Simulation summary

dissociative attachment process e + CoHCl2 → H⁻ + CoCl2 in the gas phase by PBE0-D3(BJ)//ωB97X-D3(BJ) (remark: not checked against measurements) → thermochemical threshold energy at 0 K 0.56 eV